Calculated properties

With SevenNet-l3i5 (machine-learned potential), we obtain for Zn₃CdSSe₃ (R3m) a lowest zone-centre optic mode frequency (negative when imaginary) of -46.61 1/cm.
With MACE-MPA-0 (machine-learned potential), we obtain for La₂NbAsO₈ (I-4m2) (+2% biaxial strain in the (100) plane) an E_strained − E_unstrained of 9.386 meV/atom and an average in-plane normal stress (+ tensile, − compressive) of 4.403 GPa.